Relaxed structures from a DFT study of the reaction Si-H* + TaF5 → Si-TaF4* + HF (ligand exchange on a hydrogen-ended surface) on Si(100)-(2×1), with one H on each dimer atom

They can include metastable forms, forms that only their symmetry keeps from distorting, and reference structures, such as a clean host or a free molecule. Many lattices were held, and may come from another functional. Learned potentials proposed many of the starting structures, and made any amorphous part.

A slab (5 F, 24 H, 56 Si and 1 Ta atoms), relaxed in r2SCAN+rVV10 with the first 32 atoms held:
86
Lattice="10.8715 0 0 0 10.8715 0 0 0 27.5" pbc="T T F"
H 0.806 0.806 6.005
H 6.239 0.804 6
H 1.912 1.912 6.005
H 7.35 1.914 6
H 3.524 3.524 6.005
H 8.957 3.522 6
H 4.63 4.63 6.005
H 10.068 4.632 6
H 0.804 6.239 6
H 6.242 6.242 6.005
H 7.348 7.348 6.005
H 1.914 7.35 6
H 3.522 8.957 6
H 8.959 8.959 6.005
H 4.632 10.068 6
H 10.066 10.066 6.005
Si 0 0 6.928
Si 5.436 0 6.928
Si 2.718 2.718 6.928
Si 8.154 2.718 6.928
Si 0 5.436 6.928
Si 5.436 5.436 6.928
Si 2.718 8.154 6.928
Si 8.154 8.154 6.928
Si 4.077 1.359 8.287
Si 9.513 1.359 8.287
Si 1.359 4.077 8.287
Si 6.795 4.077 8.287
Si 4.077 6.795 8.287
Si 9.513 6.795 8.287
Si 1.359 9.513 8.287
Si 6.795 9.513 8.287
Si 8.129 0.024 9.644
Si 5.458 2.696 9.644
Si 10.846 2.741 9.641
Si 8.175 5.411 9.639
Si 2.696 5.457 9.643
Si 0.024 8.129 9.641
Si 5.413 8.179 9.64
Si 2.742 10.849 9.639
Si 1.363 1.362 10.91
Si 4.076 4.076 10.92
Si 6.791 6.791 10.91
Si 9.512 9.511 10.913
Si 6.793 1.36 11.085
Si 9.503 4.07 11.079
Si 1.359 6.793 11.08
Si 4.083 9.521 11.078
Si 2.719 2.714 12.234
Si 5.439 5.434 12.233
Si 8.153 8.147 12.223
Si 0.008 10.869 12.222
Si 5.431 0.012 12.492
Si 8.14 2.721 12.493
Si 10.866 5.424 12.47
Si 2.729 8.156 12.468
Si 9.607 1.299 13.711
Si 3.998 1.445 13.743
Si 1.423 3.996 13.712
Si 6.707 4.155 13.742
Si 4.157 6.728 13.712
Si 9.429 6.849 13.709
Si 6.852 9.419 13.714
Si 1.305 9.594 13.707
Si 8.718 10.306 14.82
Si 4.89 3.263 14.948
Si 3.196 4.957 14.919
Si 10.408 8.616 14.907
Si 2.213 0.506 14.952
Si 0.512 2.21 14.955
Si 7.645 5.94 14.954
Si 5.941 7.641 14.955
H 2.587 0.113 16.341
F 5.94 0.367 16.279
F 7.793 2.21 16.311
H 0.118 2.59 16.341
H 2.812 5.343 16.308
H 8.035 5.569 16.345
H 5.563 8.035 16.342
H 10.745 8.279 16.32
H 8.44 10.59 16.292
H 5.195 2.961 16.373
Ta 7.243 0.889 17.546
F 8.94 1.018 18.321
F 7.077 10.053 18.293
F 6.233 1.886 18.721

A slab (5 F, 24 H, 56 Si and 1 Ta atoms), relaxed in r2SCAN+rVV10 with the first 32 atoms held:
86
Lattice="10.8715 0 0 0 10.8715 0 0 0 27.5" pbc="T T F"
H 0.806 0.806 6.005
H 6.239 0.804 6
H 1.912 1.912 6.005
H 7.35 1.914 6
H 3.524 3.524 6.005
H 8.957 3.522 6
H 4.63 4.63 6.005
H 10.068 4.632 6
H 0.804 6.239 6
H 6.242 6.242 6.005
H 7.348 7.348 6.005
H 1.914 7.35 6
H 3.522 8.957 6
H 8.959 8.959 6.005
H 4.632 10.068 6
H 10.066 10.066 6.005
Si 0 0 6.928
Si 5.436 0 6.928
Si 2.718 2.718 6.928
Si 8.154 2.718 6.928
Si 0 5.436 6.928
Si 5.436 5.436 6.928
Si 2.718 8.154 6.928
Si 8.154 8.154 6.928
Si 4.077 1.359 8.287
Si 9.513 1.359 8.287
Si 1.359 4.077 8.287
Si 6.795 4.077 8.287
Si 4.077 6.795 8.287
Si 9.513 6.795 8.287
Si 1.359 9.513 8.287
Si 6.795 9.513 8.287
Si 8.13 0.025 9.644
Si 5.459 2.695 9.642
Si 10.849 2.74 9.642
Si 8.177 5.411 9.639
Si 2.695 5.459 9.644
Si 0.023 8.132 9.641
Si 5.41 8.178 9.641
Si 2.743 10.847 9.64
Si 1.365 1.359 10.911
Si 4.078 4.076 10.915
Si 6.789 6.789 10.907
Si 9.513 9.513 10.916
Si 6.792 1.36 11.084
Si 9.511 4.076 11.08
Si 1.358 6.799 11.082
Si 4.075 9.514 11.082
Si 0.008 0 12.227
Si 2.722 2.716 12.228
Si 5.437 5.434 12.23
Si 8.142 8.152 12.216
Si 5.429 0.003 12.484
Si 8.151 2.721 12.485
Si 0.001 5.435 12.476
Si 2.721 8.153 12.487
Si 9.599 1.288 13.709
Si 3.998 1.438 13.731
Si 1.438 4.001 13.711
Si 6.715 4.154 13.729
Si 4.158 6.718 13.723
Si 9.418 6.859 13.704
Si 6.866 9.435 13.708
Si 1.304 9.608 13.731
Si 0.504 2.227 14.942
Si 4.924 3.228 14.948
Si 3.222 4.931 14.936
Si 7.638 5.946 14.948
Si 5.942 7.656 14.944
Si 10.333 8.687 14.866
Si 8.633 10.383 14.93
Si 2.21 0.527 14.965
H 0.124 2.644 16.321
H 5.29 2.859 16.345
H 2.835 5.31 16.326
H 8.032 5.571 16.338
H 5.562 8.034 16.335
H 10.631 8.307 16.31
H 2.588 0.143 16.355
F 6.313 0.094 16.878
F 7.979 2.239 17.11
H 9.315 8.727 17.119
Ta 8.096 0.42 17.384
F 9.969 0.442 17.583
F 8.568 8.989 17.657
F 7.738 10.781 19.144

A slab (5 F, 24 H, 56 Si and 1 Ta atoms), relaxed in r2SCAN+rVV10 with the first 32 atoms held:
86
Lattice="10.8715 0 0 0 10.8715 0 0 0 27.5" pbc="T T F"
H 0.806 0.806 6.005
H 6.239 0.804 6
H 1.912 1.912 6.005
H 7.35 1.914 6
H 3.524 3.524 6.005
H 8.957 3.522 6
H 4.63 4.63 6.005
H 10.068 4.632 6
H 0.804 6.239 6
H 6.242 6.242 6.005
H 7.348 7.348 6.005
H 1.914 7.35 6
H 3.522 8.957 6
H 8.959 8.959 6.005
H 4.632 10.068 6
H 10.066 10.066 6.005
Si 0 0 6.928
Si 5.436 0 6.928
Si 2.718 2.718 6.928
Si 8.154 2.718 6.928
Si 0 5.436 6.928
Si 5.436 5.436 6.928
Si 2.718 8.154 6.928
Si 8.154 8.154 6.928
Si 4.077 1.359 8.287
Si 9.513 1.359 8.287
Si 1.359 4.077 8.287
Si 6.795 4.077 8.287
Si 4.077 6.795 8.287
Si 9.513 6.795 8.287
Si 1.359 9.513 8.287
Si 6.795 9.513 8.287
Si 8.13 0.024 9.644
Si 5.458 2.696 9.644
Si 10.847 2.74 9.641
Si 8.177 5.411 9.639
Si 2.696 5.457 9.643
Si 0.024 8.129 9.642
Si 5.414 8.178 9.64
Si 2.742 10.849 9.639
Si 1.363 1.361 10.911
Si 4.077 4.076 10.919
Si 6.792 6.79 10.909
Si 9.513 9.511 10.914
Si 6.794 1.36 11.084
Si 9.504 4.07 11.078
Si 1.36 6.793 11.081
Si 4.083 9.52 11.077
Si 2.718 2.714 12.233
Si 5.44 5.433 12.232
Si 8.153 8.146 12.222
Si 0.007 10.87 12.224
Si 5.432 0.012 12.49
Si 8.142 2.721 12.493
Si 10.867 5.424 12.469
Si 2.73 8.158 12.469
Si 9.606 1.3 13.715
Si 3.998 1.444 13.74
Si 1.424 3.997 13.713
Si 6.708 4.154 13.742
Si 4.158 6.728 13.711
Si 9.43 6.847 13.707
Si 6.852 9.418 13.713
Si 1.304 9.593 13.708
Si 8.719 10.303 14.819
Si 4.891 3.26 14.945
Si 3.198 4.957 14.919
Si 10.409 8.614 14.906
Si 2.214 0.505 14.952
Si 0.513 2.21 14.956
Si 7.647 5.939 14.953
Si 5.943 7.64 14.955
H 2.586 0.115 16.342
F 5.93 0.352 16.301
F 7.778 2.2 16.336
H 0.12 2.587 16.343
H 2.817 5.338 16.311
H 8.036 5.566 16.343
H 5.563 8.034 16.341
H 10.738 8.284 16.323
H 8.444 10.579 16.294
H 5.196 2.954 16.369
Ta 7.242 0.865 17.562
F 8.941 1.005 18.332
F 7.096 10.019 18.289
F 6.237 1.842 18.758

A slab (5 F, 24 H, 56 Si and 1 Ta atoms), relaxed in r2SCAN+rVV10 with the first 32 atoms held:
86
Lattice="10.8715 0 0 0 10.8715 0 0 0 27.5" pbc="T T F"
H 0.806 0.806 6.005
H 6.239 0.804 6
H 1.912 1.912 6.005
H 7.35 1.914 6
H 3.524 3.524 6.005
H 8.957 3.522 6
H 4.63 4.63 6.005
H 10.068 4.632 6
H 0.804 6.239 6
H 6.242 6.242 6.005
H 7.348 7.348 6.005
H 1.914 7.35 6
H 3.522 8.957 6
H 8.959 8.959 6.005
H 4.632 10.068 6
H 10.066 10.066 6.005
Si 0 0 6.928
Si 5.436 0 6.928
Si 2.718 2.718 6.928
Si 8.154 2.718 6.928
Si 0 5.436 6.928
Si 5.436 5.436 6.928
Si 2.718 8.154 6.928
Si 8.154 8.154 6.928
Si 4.077 1.359 8.287
Si 9.513 1.359 8.287
Si 1.359 4.077 8.287
Si 6.795 4.077 8.287
Si 4.077 6.795 8.287
Si 9.513 6.795 8.287
Si 1.359 9.513 8.287
Si 6.795 9.513 8.287
Si 8.131 0.024 9.642
Si 5.461 2.696 9.641
Si 10.848 2.74 9.643
Si 8.178 5.409 9.638
Si 2.695 5.46 9.643
Si 0.024 8.132 9.643
Si 5.411 8.178 9.641
Si 2.737 10.849 9.641
Si 1.359 1.36 10.917
Si 4.08 4.077 10.913
Si 6.792 6.787 10.906
Si 9.515 9.517 10.916
Si 6.797 1.362 11.081
Si 9.513 4.077 11.081
Si 1.36 6.798 11.083
Si 4.07 9.512 11.079
Si 10.87 0.006 12.241
Si 2.726 2.716 12.224
Si 5.437 5.435 12.231
Si 8.159 8.139 12.212
Si 5.423 0.009 12.47
Si 8.148 2.726 12.486
Si 0.004 5.433 12.479
Si 2.716 8.157 12.49
Si 9.601 1.318 13.735
Si 3.998 1.438 13.728
Si 1.446 3.999 13.708
Si 6.714 4.156 13.73
Si 4.156 6.717 13.723
Si 9.435 6.862 13.717
Si 6.843 9.414 13.677
Si 1.285 9.599 13.735
Si 8.67 10.329 14.819
Si 3.228 4.925 14.939
Si 7.649 5.941 14.946
Si 5.946 7.643 14.943
Si 10.372 8.643 14.942
Si 2.213 0.515 14.959
Si 0.526 2.231 14.959
Si 4.932 3.222 14.951
H 8.124 10.642 16.202
H 2.599 0.136 16.348
H 0.174 2.671 16.333
H 5.31 2.843 16.343
H 2.839 5.304 16.328
H 8.033 5.574 16.338
H 5.57 8.045 16.329
H 10.696 8.305 16.356
F 8.45 2.164 17.035
F 10.291 0.362 17.459
F 6.654 0.551 17.997
Ta 8.525 0.598 18.079
F 8.496 9.635 18.456
F 8.812 1.305 19.755

A slab (5 F, 24 H, 56 Si and 1 Ta atoms), relaxed in r2SCAN+rVV10 with the first 32 atoms held:
86
Lattice="10.8715 0 0 0 10.8715 0 0 0 27.5" pbc="T T F"
H 0.806 0.806 6.005
H 6.239 0.804 6
H 1.912 1.912 6.005
H 7.35 1.914 6
H 3.524 3.524 6.005
H 8.957 3.522 6
H 4.63 4.63 6.005
H 10.068 4.632 6
H 0.804 6.239 6
H 6.242 6.242 6.005
H 7.348 7.348 6.005
H 1.914 7.35 6
H 3.522 8.957 6
H 8.959 8.959 6.005
H 4.632 10.068 6
H 10.066 10.066 6.005
Si 0 0 6.928
Si 5.436 0 6.928
Si 2.718 2.718 6.928
Si 8.154 2.718 6.928
Si 0 5.436 6.928
Si 5.436 5.436 6.928
Si 2.718 8.154 6.928
Si 8.154 8.154 6.928
Si 4.077 1.359 8.287
Si 9.513 1.359 8.287
Si 1.359 4.077 8.287
Si 6.795 4.077 8.287
Si 4.077 6.795 8.287
Si 9.513 6.795 8.287
Si 1.359 9.513 8.287
Si 6.795 9.513 8.287
Si 8.13 0.023 9.642
Si 5.458 2.695 9.642
Si 10.848 2.742 9.64
Si 8.178 5.412 9.64
Si 2.695 5.459 9.642
Si 0.024 8.13 9.642
Si 5.412 8.178 9.64
Si 2.742 10.848 9.641
Si 1.362 1.361 10.91
Si 4.076 4.076 10.916
Si 6.793 6.792 10.91
Si 9.512 9.512 10.913
Si 6.794 1.359 11.082
Si 9.513 4.076 11.08
Si 1.359 6.794 11.082
Si 4.077 9.512 11.08
Si 0.003 0.003 12.22
Si 2.717 2.717 12.23
Si 5.436 5.436 12.228
Si 8.15 8.149 12.223
Si 5.433 0 12.482
Si 8.152 2.721 12.481
Si 0.002 5.432 12.482
Si 2.722 8.151 12.481
Si 9.598 1.289 13.711
Si 3.998 1.435 13.724
Si 1.436 3.998 13.725
Si 6.717 4.156 13.721
Si 4.157 6.717 13.723
Si 9.428 6.862 13.715
Si 6.865 9.427 13.716
Si 1.289 9.596 13.711
Si 2.209 0.506 14.947
Si 0.508 2.209 14.947
Si 4.929 3.225 14.941
Si 3.226 4.929 14.941
Si 7.645 5.94 14.948
Si 5.944 7.643 14.949
Si 10.365 8.662 14.905
Si 8.664 10.364 14.906
H 2.585 0.119 16.338
H 0.12 2.584 16.338
H 5.309 2.848 16.334
H 2.849 5.308 16.334
H 8.03 5.552 16.335
H 5.558 8.028 16.337
H 10.744 8.291 16.302
H 8.295 10.742 16.303
F 8.232 8.232 17.724
F 10.555 10.516 18.083
F 10.63 7.956 18.826
Ta 9.328 9.309 18.758
F 7.998 10.635 18.825
F 9.189 9.175 20.591

A slab (5 F, 24 H, 56 Si and 1 Ta atoms), relaxed in r2SCAN+rVV10 with the first 32 atoms held:
86
Lattice="10.8715 0 0 0 10.8715 0 0 0 27.5" pbc="T T F"
H 0.806 0.806 6.006
H 6.239 0.804 6
H 1.912 1.912 6.006
H 7.35 1.914 6
H 3.524 3.524 6.006
H 8.957 3.522 6
H 4.63 4.63 6.006
H 10.068 4.632 6
H 0.804 6.239 6
H 6.242 6.242 6.006
H 7.348 7.348 6.006
H 1.914 7.35 6
H 3.522 8.957 6
H 8.959 8.959 6.006
H 4.632 10.068 6
H 10.066 10.066 6.006
Si 0 0 6.928
Si 5.436 0 6.928
Si 2.718 2.718 6.928
Si 8.154 2.718 6.928
Si 0 5.436 6.928
Si 5.436 5.436 6.928
Si 2.718 8.154 6.928
Si 8.154 8.154 6.928
Si 4.077 1.359 8.287
Si 9.513 1.359 8.287
Si 1.359 4.077 8.287
Si 6.795 4.077 8.287
Si 4.077 6.795 8.287
Si 9.513 6.795 8.287
Si 1.359 9.513 8.287
Si 6.795 9.513 8.287
Si 8.13 0.024 9.644
Si 5.458 2.696 9.644
Si 10.847 2.74 9.642
Si 8.177 5.412 9.64
Si 2.696 5.458 9.643
Si 0.024 8.129 9.642
Si 5.414 8.179 9.641
Si 2.742 10.849 9.64
Si 1.362 1.361 10.912
Si 4.077 4.076 10.92
Si 6.793 6.791 10.911
Si 9.513 9.511 10.915
Si 6.795 1.36 11.086
Si 9.504 4.07 11.079
Si 1.36 6.794 11.081
Si 4.084 9.521 11.079
Si 2.718 2.715 12.234
Si 5.44 5.434 12.233
Si 8.153 8.147 12.226
Si 0.007 10.87 12.225
Si 5.433 0.012 12.492
Si 8.142 2.721 12.494
Si 10.866 5.425 12.47
Si 2.729 8.158 12.471
Si 9.606 1.299 13.716
Si 3.998 1.444 13.74
Si 1.423 3.997 13.714
Si 6.708 4.155 13.742
Si 4.158 6.729 13.714
Si 9.43 6.849 13.71
Si 6.852 9.42 13.718
Si 1.304 9.594 13.71
Si 8.717 10.307 14.826
Si 4.89 3.261 14.945
Si 3.197 4.956 14.92
Si 10.408 8.617 14.911
Si 2.214 0.506 14.954
Si 0.512 2.21 14.957
Si 7.646 5.939 14.954
Si 5.942 7.64 14.958
H 2.587 0.116 16.344
F 5.936 0.358 16.31
F 7.781 2.214 16.298
H 0.119 2.587 16.344
H 2.819 5.336 16.313
H 8.035 5.566 16.345
H 5.563 8.032 16.344
H 10.74 8.286 16.327
H 8.441 10.591 16.299
H 5.193 2.955 16.37
Ta 7.252 0.904 17.554
F 8.953 1.067 18.313
F 7.118 10.073 18.317
F 6.246 1.902 18.73

A slab (4 F, 23 H, 56 Si and 1 Ta atoms), relaxed in r2SCAN+rVV10 with the first 32 atoms held:
84
Lattice="10.8715 0 0 0 10.8715 0 0 0 27.5" pbc="T T F"
H 0.806 0.806 6.005
H 6.239 0.804 6
H 1.912 1.912 6.005
H 7.35 1.914 6
H 3.524 3.524 6.005
H 8.957 3.522 6
H 4.63 4.63 6.005
H 10.068 4.632 6
H 0.804 6.239 6
H 6.242 6.242 6.005
H 7.348 7.348 6.005
H 1.914 7.35 6
H 3.522 8.957 6
H 8.959 8.959 6.005
H 4.632 10.068 6
H 10.066 10.066 6.005
Si 0 0 6.928
Si 5.436 0 6.928
Si 2.718 2.718 6.928
Si 8.154 2.718 6.928
Si 0 5.436 6.928
Si 5.436 5.436 6.928
Si 2.718 8.154 6.928
Si 8.154 8.154 6.928
Si 4.077 1.359 8.287
Si 9.513 1.359 8.287
Si 1.359 4.077 8.287
Si 6.795 4.077 8.287
Si 4.077 6.795 8.287
Si 9.513 6.795 8.287
Si 1.359 9.513 8.287
Si 6.795 9.513 8.287
Si 8.13 0.024 9.643
Si 5.458 2.696 9.642
Si 10.849 2.741 9.642
Si 8.178 5.409 9.639
Si 2.695 5.459 9.644
Si 0.024 8.13 9.641
Si 5.413 8.177 9.642
Si 2.742 10.848 9.64
Si 1.364 1.362 10.913
Si 4.077 4.076 10.918
Si 6.792 6.787 10.907
Si 9.513 9.512 10.913
Si 6.793 1.361 11.082
Si 9.511 4.075 11.082
Si 1.359 6.796 11.083
Si 4.076 9.515 11.08
Si 2.722 2.715 12.233
Si 5.437 5.435 12.231
Si 8.154 8.143 12.215
Si 0.008 10.868 12.223
Si 5.427 0.01 12.482
Si 8.145 2.722 12.486
Si 10.87 5.434 12.479
Si 2.721 8.157 12.482
Si 9.601 1.291 13.708
Si 4 1.441 13.74
Si 1.432 3.999 13.715
Si 6.713 4.157 13.733
Si 4.154 6.721 13.72
Si 9.43 6.867 13.717
Si 6.855 9.421 13.688
Si 1.292 9.6 13.722
Si 0.508 2.217 14.949
Si 3.216 4.936 14.934
Si 7.645 5.946 14.948
Si 5.943 7.649 14.942
Si 10.381 8.65 14.929
Si 8.662 10.328 14.878
Si 2.21 0.513 14.958
Si 4.919 3.239 14.953
H 2.582 0.127 16.349
H 0.116 2.616 16.33
H 2.833 5.319 16.325
H 8.028 5.572 16.34
H 5.573 8.049 16.331
H 10.731 8.292 16.334
H 5.28 2.897 16.356
F 6.229 0.376 16.584
Ta 8.012 0.403 17.203
F 8.013 2.262 17.216
F 9.847 0.343 17.607
F 7.627 10.001 18.493

A slab (4 F, 23 H, 56 Si and 1 Ta atoms), relaxed in r2SCAN+rVV10 with the first 32 atoms held:
84
Lattice="10.8715 0 0 0 10.8715 0 0 0 27.5" pbc="T T F"
H 0.806 0.806 6.005
H 6.239 0.804 6
H 1.912 1.912 6.005
H 7.35 1.914 6
H 3.524 3.524 6.005
H 8.957 3.522 6
H 4.63 4.63 6.005
H 10.068 4.632 6
H 0.804 6.239 6
H 6.242 6.242 6.005
H 7.348 7.348 6.005
H 1.914 7.35 6
H 3.522 8.957 6
H 8.959 8.959 6.005
H 4.632 10.068 6
H 10.066 10.066 6.005
Si 0 0 6.928
Si 5.436 0 6.928
Si 2.718 2.718 6.928
Si 8.154 2.718 6.928
Si 0 5.436 6.928
Si 5.436 5.436 6.928
Si 2.718 8.154 6.928
Si 8.154 8.154 6.928
Si 4.077 1.359 8.287
Si 9.513 1.359 8.287
Si 1.359 4.077 8.287
Si 6.795 4.077 8.287
Si 4.077 6.795 8.287
Si 9.513 6.795 8.287
Si 1.359 9.513 8.287
Si 6.795 9.513 8.287
Si 8.129 0.025 9.643
Si 5.458 2.697 9.642
Si 10.848 2.741 9.642
Si 8.178 5.409 9.638
Si 2.695 5.459 9.644
Si 0.024 8.13 9.641
Si 5.413 8.178 9.642
Si 2.741 10.848 9.64
Si 1.364 1.362 10.913
Si 4.076 4.076 10.918
Si 6.792 6.786 10.907
Si 9.513 9.512 10.912
Si 6.792 1.361 11.082
Si 9.511 4.075 11.082
Si 1.359 6.796 11.083
Si 4.076 9.516 11.079
Si 2.722 2.715 12.235
Si 5.437 5.436 12.231
Si 8.155 8.142 12.214
Si 0.008 10.868 12.223
Si 5.426 0.01 12.482
Si 8.145 2.723 12.487
Si 10.87 5.434 12.48
Si 2.721 8.157 12.481
Si 9.6 1.29 13.707
Si 4 1.442 13.742
Si 1.431 3.998 13.717
Si 6.713 4.158 13.734
Si 4.154 6.722 13.72
Si 9.432 6.868 13.718
Si 6.856 9.42 13.685
Si 1.293 9.599 13.721
Si 0.506 2.214 14.949
Si 3.215 4.938 14.934
Si 7.646 5.946 14.948
Si 5.943 7.65 14.94
Si 10.381 8.651 14.929
Si 8.661 10.328 14.876
Si 2.209 0.512 14.957
Si 4.918 3.241 14.954
H 2.577 0.126 16.349
H 0.114 2.608 16.332
H 2.834 5.32 16.325
H 8.028 5.574 16.341
H 5.575 8.051 16.33
H 10.73 8.296 16.335
H 5.278 2.903 16.358
F 6.209 0.388 16.519
Ta 7.973 0.397 17.191
F 7.987 2.255 17.223
F 9.797 0.318 17.639
F 7.542 9.99 18.461

A slab (4 F, 23 H, 56 Si and 1 Ta atoms), relaxed in r2SCAN+rVV10 with the first 32 atoms held:
84
Lattice="10.8715 0 0 0 10.8715 0 0 0 27.5" pbc="T T F"
H 0.806 0.806 6.006
H 6.239 0.804 6
H 1.912 1.912 6.006
H 7.35 1.914 6
H 3.524 3.524 6.006
H 8.957 3.522 6
H 4.63 4.63 6.006
H 10.068 4.632 6
H 0.804 6.239 6
H 6.242 6.242 6.006
H 7.348 7.348 6.006
H 1.914 7.35 6
H 3.522 8.957 6
H 8.959 8.959 6.006
H 4.632 10.068 6
H 10.066 10.066 6.006
Si 0 0 6.928
Si 5.436 0 6.928
Si 2.718 2.718 6.928
Si 8.154 2.718 6.928
Si 0 5.436 6.928
Si 5.436 5.436 6.928
Si 2.718 8.154 6.928
Si 8.154 8.154 6.928
Si 4.077 1.359 8.287
Si 9.513 1.359 8.287
Si 1.359 4.077 8.287
Si 6.795 4.077 8.287
Si 4.077 6.795 8.287
Si 9.513 6.795 8.287
Si 1.359 9.513 8.287
Si 6.795 9.513 8.287
Si 8.131 0.024 9.644
Si 5.459 2.696 9.642
Si 10.85 2.74 9.644
Si 8.178 5.409 9.639
Si 2.696 5.459 9.644
Si 0.024 8.13 9.642
Si 5.414 8.178 9.642
Si 2.742 10.847 9.64
Si 1.363 1.359 10.915
Si 4.077 4.075 10.919
Si 6.794 6.786 10.908
Si 9.512 9.512 10.914
Si 6.793 1.36 11.084
Si 9.51 4.073 11.082
Si 1.359 6.797 11.083
Si 4.077 9.515 11.081
Si 2.722 2.714 12.235
Si 5.439 5.433 12.233
Si 8.153 8.143 12.218
Si 0.007 10.867 12.227
Si 5.427 0.009 12.484
Si 8.146 2.72 12.49
Si 10.869 5.433 12.48
Si 2.721 8.156 12.483
Si 9.601 1.288 13.713
Si 4.001 1.439 13.742
Si 1.431 3.998 13.716
Si 6.713 4.156 13.735
Si 4.154 6.72 13.721
Si 9.431 6.864 13.719
Si 6.856 9.42 13.694
Si 1.292 9.597 13.726
Si 3.215 4.935 14.934
Si 5.942 7.646 14.943
Si 10.38 8.647 14.932
Si 8.66 10.326 14.885
Si 2.211 0.511 14.961
Si 0.509 2.215 14.952
Si 4.918 3.238 14.957
Si 7.645 5.944 14.95
H 0.117 2.615 16.333
H 2.833 5.318 16.325
H 8.025 5.57 16.343
H 5.571 8.045 16.332
H 10.731 8.292 16.337
H 2.581 0.126 16.352
H 5.278 2.897 16.36
F 6.244 0.383 16.592
Ta 8.025 0.397 17.214
F 8.035 2.256 17.23
F 9.864 0.33 17.608
F 7.639 9.987 18.496

A slab (4 F, 23 H, 56 Si and 1 Ta atoms), relaxed in r2SCAN+rVV10 with the first 32 atoms held:
84
Lattice="10.8715 0 0 0 10.8715 0 0 0 27.5" pbc="T T F"
H 0.806 0.806 6.005
H 6.239 0.804 6
H 1.912 1.912 6.005
H 7.35 1.914 6
H 3.524 3.524 6.005
H 8.957 3.522 6
H 4.63 4.63 6.005
H 10.068 4.632 6
H 0.804 6.239 6
H 6.242 6.242 6.005
H 7.348 7.348 6.005
H 1.914 7.35 6
H 3.522 8.957 6
H 8.959 8.959 6.005
H 4.632 10.068 6
H 10.066 10.066 6.005
Si 0 0 6.928
Si 5.436 0 6.928
Si 2.718 2.718 6.928
Si 8.154 2.718 6.928
Si 0 5.436 6.928
Si 5.436 5.436 6.928
Si 2.718 8.154 6.928
Si 8.154 8.154 6.928
Si 4.077 1.359 8.287
Si 9.513 1.359 8.287
Si 1.359 4.077 8.287
Si 6.795 4.077 8.287
Si 4.077 6.795 8.287
Si 9.513 6.795 8.287
Si 1.359 9.513 8.287
Si 6.795 9.513 8.287
Si 8.13 0.025 9.643
Si 5.458 2.696 9.642
Si 10.848 2.741 9.643
Si 8.178 5.408 9.638
Si 2.695 5.459 9.643
Si 0.025 8.13 9.641
Si 5.412 8.178 9.641
Si 2.741 10.848 9.639
Si 1.364 1.361 10.913
Si 4.077 4.076 10.917
Si 6.792 6.786 10.906
Si 9.513 9.512 10.912
Si 6.793 1.361 11.082
Si 9.51 4.074 11.083
Si 1.359 6.796 11.082
Si 4.076 9.516 11.079
Si 2.722 2.715 12.232
Si 5.437 5.435 12.231
Si 8.154 8.142 12.213
Si 0.008 10.869 12.224
Si 5.427 0.01 12.481
Si 8.145 2.721 12.489
Si 10.87 5.435 12.478
Si 2.721 8.157 12.481
Si 9.603 1.292 13.71
Si 4 1.442 13.739
Si 1.432 3.999 13.713
Si 6.713 4.158 13.734
Si 4.154 6.722 13.718
Si 9.43 6.866 13.716
Si 6.857 9.421 13.686
Si 1.293 9.6 13.723
Si 0.51 2.218 14.949
Si 3.214 4.939 14.931
Si 7.645 5.946 14.948
Si 5.943 7.65 14.939
Si 10.382 8.649 14.929
Si 8.663 10.328 14.877
Si 2.212 0.513 14.957
Si 4.917 3.241 14.953
H 2.584 0.128 16.348
H 0.119 2.62 16.33
H 2.831 5.321 16.321
H 8.028 5.576 16.341
H 5.575 8.049 16.329
H 10.729 8.292 16.334
H 5.27 2.903 16.358
F 6.211 0.379 16.529
Ta 7.98 0.412 17.187
F 7.974 2.271 17.198
F 9.808 0.357 17.621
F 7.576 10.008 18.469
